Simulation summary

DFT-PBEsol run on CdCs4Ge2Mg (space group C2/m) (remark: without LO-TO splitting) finished: highest Γ-point phonon frequency = 311 cm^-1
EAM (force field) run on CuMo3PtTiW2 (space group Pm) (remark: without LO-TO splitting) finished: highest Γ-point phonon frequency = 409 cm^-1